First-principles data

At the harmonic transition-state theory on optB88-vdW//rev-vdW-DF2 level, (CH$_3$)$_3$CNH$_2$* dissociation to (CH$_3$)$_3$CNH* + H* on Br/Mo(110) with 5.3 Br atoms/nm² (1.12 nm² surface supercell) (remark: the same calculation in rev-vdW-DF2 missed its lab check on clean surfaces' barriers; the layer rearranges into a higher form than its reference, and a lower one may exist; may be too fast, as any rise to the separated fragments isn't counted) shows a log10 of the forward rate constant in s⁻¹ at 200 °C of 3.4, a log10 of the forward rate constant in s⁻¹ at 300 °C of 5.1 and a log10 of the forward rate constant in s⁻¹ at 400 °C of 6.4.
According to harmonic transition-state theory on optB88-vdW//rev-vdW-DF2, surface decomposition of CH$_2$CCHCC* to CHCCHCC* + H* on the Al termination of NiAl(100) (remark: the same calculation in rev-vdW-DF2 missed its lab check on barriers) has a log10 of the forward rate constant in s⁻¹ at 200 °C of 6.5, a log10 of the forward rate constant in s⁻¹ at 300 °C of 7.8, a log10 of the forward rate constant in s⁻¹ at 400 °C of 8.7 and a log10 k$_b$ (s⁻¹ per site, unit coverages) at 300 °C of 2.4.
At the harmonic transition-state theory on optB88-vdW//rev-vdW-DF2 level, the reaction Rh(CH2CHCHCH2)(Cp)* + O* → Rh(Cp)* + CH2CHCHCH2O* on Rh(111) (remark: the same calculation in rev-vdW-DF2 missed its lab check on barriers; an adsorbate's ring lies on the surface, and has nearly left its metal; DFT didn't follow the whole path) shows a log10(k$_f$/s⁻¹) at 200 °C, per site at unit coverages of -10.0, a log10(k$_f$/s⁻¹) at 300 °C, per site at unit coverages of -6.1 and a log10(k$_f$/s⁻¹) at 400 °C, per site at unit coverages of -3.3.
At the harmonic transition-state theory on r²SCAN+rVV10//rev-vdW-DF2 level, the conversion of adsorbed dicarbonyl(cyclopentadienyl)ethylruthenium to Ru(C2H4)Cp(CO)2* + H* on Ru(10-15) precovered by 4.1 C$_2$H$_5$ per nm² (1.69 nm² surface supercell) (remark: the same calculation in rev-vdW-DF2 missed its lab check on clean surfaces' barriers; may be too fast, as any rise to the separated fragments isn't counted) shows a log10 of the forward rate constant in s⁻¹ at 200 °C of 1.8, a log10 of the forward rate constant in s⁻¹ at 300 °C of 3.8 and a log10 of the forward rate constant in s⁻¹ at 400 °C of 5.2.
According to harmonic transition-state theory on RPBE//rev-vdW-DF2, the reaction HI* → H* + I* on Ir(111) precovered with 3.1 acac per nm² (1.61 nm² cell, acac: acetylacetonate) (remark: the layer has a lower arrangement that the search missed; the barrier may be far too high, as the path may not begin at the reactant's lowest pose; the layer rearranges into a higher form than its reference, and a lower one may exist; the search may have missed a lower arrangement of the layer; the saddle is mainly another motion than the bond's breaking; the reactant is unbound in this method, so this means little) has a log10 of the forward rate constant in s⁻¹ at 200 °C of -5.8, a log10 of the forward rate constant in s⁻¹ at 300 °C of -2.7 and a log10 of the forward rate constant in s⁻¹ at 400 °C of -0.5.